DFT results

formula	system	method	remark	result
wurtzite gallium mononitride	S–vacancy defect pair (S_N–V_Ga), charge +1, C3v symmetry, local vibrational mode: the only one, 2-fold degenerate, in a phonon gap	HSE06 at r²SCAN's lattice	its lab check passed, but had no case like this; the ground state's spin is unsure	ν_harm 357 1/cm
α-cristobalite SiO2(101) with 4.9 single silanols per nm²	band of the symmetric C-H stretch of CH2 bonded to C and O (the higher in wavenumber of 2 such; one mode per cell) at the reacting site after the step O-HfCl3* + glycol → O-HfCl2(OCH2CH2OH)* + HCl (earlier: HfCl4 binds at O-H and loses Cl as HCl), 1.6 nm² cell	rev-vdW-DF2	not checked against measurements; the product may have lower forms	IR intensity per cell from the dynamic dipole normal to the surface 7.8 km/mol
free-standing (100) slab of nonpolar orthorhombic (Pbcn) HfO₂ with 6 cation layers	hkl for a 4.9 × 5.7 × 5.2 Å cell, ε_biax = -1.5%, bare	LDA on r²SCAN+rVV10 geometries	not checked against measurements; it may have no barrier to the lower form; only metastable	surface energy σ (mean of both faces, relative to the equally strained crystal) 2.26 J m⁻²; energy relative to the unstrained bulk monoclinic (P21/c) phase 860.4 meV per cation; abs(E_vac(top face) − E_vac(bottom face)) 0.00 eV
MoOCl₄(ads) → MoCl₄(ads) + O(ads) on Mo(110) at a CO precoverage of 5.3 nm⁻²	simulation cell of 1.12 nm² in the surface plane	harmonic transition-state theory on RPBE//rev-vdW-DF2	a pose with a barely broken bond is lower; an adsorbed state may be short-lived; it may split as it lands; the saddle has no imaginary mode on a rigid slab; the layer rearranges into a higher form than its reference, and a lower one may exist; may be too fast, as any rise to the separated fragments isn't counted; further bonds break past the saddle	log10(kf/s⁻¹) at 200 °C 12.4; log10(kf/s⁻¹) at 300 °C 12.3; log10(kf/s⁻¹) at 400 °C 12.3